compound & case & functional & remark & result \\
\hline
Ge(100)-p(2×2) + 4.7 Cl/nm², adsorbed on the bare buckled-dimer surface & reaction 1/2 Cl2(g) → Cl(surface), A = 1.28 nm² per surface cell & r2SCAN+rVV10 & this method missed its lab check on metals & average reaction energy from zero to this coverage -2.25 eV; mean differential reaction energy over the coverage step from 3.1 per nm² to this coverage -2.22 eV \\
reconstructed clean β-Si$_3$N$_4$(0001) surface after replacement of 2.7 N atoms per nm² with 3 Cl each & reaction N(surface) + 3 HCl(g) → 3 Cl(surface) + NH3(g), A = 1.50 nm² per surface cell & RPA@PBEsol//r2SCAN+rVV10 & not checked against measurements; a rebuilt layer, which a real surface needn't reach; its edge-sharing tetrahedra may be unusually reactive & average reaction energy from zero to this coverage -5.07 eV \\
mixed H/Br-terminated Si(100)-(2×1), made from the one-H-per-dimer-atom surface by replacing 0.8 H per nm² with Br & reaction H(surface) + HBr(g) → Br(surface) + H2(g), A = 1.18 nm² per surface cell & r2SCAN+rVV10 & this method missed its lab check on metals & average reaction energy from zero to this coverage -0.92 eV \\
Mo(110)-(2×1)-O (0.5 ML, threefold hollow sites) after adsorption of 10.7 F atoms/nm² & reaction 1/2 F2(g) → F(surface), A = 1.12 nm² per surface cell & rev-vdW-DF2//r2SCAN+rVV10 & r2SCAN+rVV10 missed its lab check; a rebuilt layer, which a real surface needn't reach & average reaction energy from zero to this coverage -3.42 eV; mean differential reaction energy over the coverage step from 7.2 per nm² to this coverage -2.84 eV \\
HF/α-Al$_2$O$_3$(0001) adsorption system (7.3 molecules nm⁻², initially clean surface) & reaction HF(g) → HF(surface, split or whole), A = 1.37 nm² per surface cell & HSE06//r2SCAN+rVV10 & not checked against measurements; a rebuilt layer, which a real surface needn't reach & average reaction energy from zero to this coverage -1.85 eV; mean differential reaction energy over the coverage step from 5.1 per nm² to this coverage -1.27 eV \\
restructured bare (001) surface of monoclinic HfO$_2$ following exchange of 5.7 oxygen atoms per nm² for 2 Br apiece & reaction O(surface) + Br2(g) → 2 Br(surface) + 1/2 O2(g), A = 1.05 nm² per surface cell & RPBE//r2SCAN+rVV10 & not checked against measurements; a rebuilt layer, which a real surface needn't reach & average reaction energy from zero to this coverage 0.92 eV \\
hydroxylated bixbyite In2O3(111), with 3.4 bridging OH per nm², after replacing 1.1 OH per nm² by Cl & reaction OH(surface) + 1/2 Cl2(g) → Cl(surface) + 1/2 O2(g) + 1/2 H2(g), 1.78 nm² cell & rev-vdW-DF2//r2SCAN+rVV10 & not checked against measurements & average reaction energy from zero to this coverage 0.62 eV \\
rearranged OH-bearing amorphous InGaZnO$_4$ slab with 0.9 Cl atoms per nm² in place of OH & reaction OH(surface) + 1/2 Cl2(g) → Cl(surface) + 1/2 O2(g) + 1/2 H2(g), A = 1.16 nm² per surface cell & rev-vdW-DF2//r2SCAN+rVV10 & not checked against measurements; one patch of a glass that a learned potential made & average reaction energy from zero to this coverage 0.63 eV \\